the F–Si–O–Si(NH)–Cl surface dimer (strain ε = +2%) was studied in VASP (PBE, half hole), where its O 1s shift equals -0.86 eV and its Si 2p shift of the left atom equals 1.91 eV. Within r2SCAN, LaYNi4 in P4/nmm is found to have a volume of 17.5 Å³/atom. CaPtH₆ in No. 166 was studied in r2SCAN, where its magnetic moment equals 0.00 μB/atom. Within r²SCAN+rVV10, the (100) surface of tetragonal pentamolybdenum trisilicide in No. 140 is found to have a work function of 4.16 eV.